formula & space group & case & functional & result \\
\hline
V$_{3}$In & No. 223 & - & revTPSS & electronic DOS in a window of about ±0.2 eV centered on the Fermi energy 1.911 states/eV per atom \\
Sc$_{2}$PBi & No. 194 & +1% (11$\bar{2}$0) biaxial strain & OFR2 & electronic DOS in a window of about ±0.2 eV centered on the Fermi energy 0.504 states/eV per atom; total energy per atom referenced to zero strain 1.658 meV atom⁻¹; direction-averaged in-plane stress σ$_{ip}$ (positive for tension) 1.112 GPa \\
C40 VSi2 & P6222 & +2% biaxial strain in the (11-20) plane & HSE06 & electronic DOS in a window of about ±0.2 eV centered on the Fermi energy 0.390 states/eV per atom; total energy per atom referenced to zero strain 15.11 meV atom⁻¹; direction-averaged in-plane stress σ$_{ip}$ (positive for tension) 9.339 GPa \\
Co$_{3}$N & No. 187 & - & v2-sregTM & electronic DOS in a window of about ±0.2 eV centered on the Fermi energy 0.628 states/eV per atom; mean magnitude of the group velocity on the Fermi surface 2.623 10⁵ m/s; spin polarisation of the electronic states near the Fermi level -68.50 %; maximum local spin moment 1.951 μ_B \\